r²SCANh gives Cu2NiTeO6 (space group I212121) an E_g (r2SCANh) of 2.38 eV and a r²SCANh direct–fundamental gap difference of 0.04 eV.
r²SCAN predicts that TbNbRu2 (space group Fm-3m) has a bulk modulus B_0 of 181 GPa.